Calculated properties

[HSE06] •N≡Al2Ga dangling bond with an added F, near the interface of SiO2 on polar-face Al0.25Ga0.75N, 1.0 Å into the Al0.25Ga0.75N from interface 2, the N face, (000-1), of Al0.25Ga0.75N against SiO2 (remark: one site in one model; the site was built around H, so may be tight; a lower structure may be missing; the passivant doesn't stay bonded at the defect; the defect moves or rebonds away from this site; not checked against measurements): fluorine binding energy (> 0 if bound) relative to the interstitial 4.8 Å within Al0.25Ga0.75N, EF at the CBM of Al0.25Ga0.75N = 0.52 eV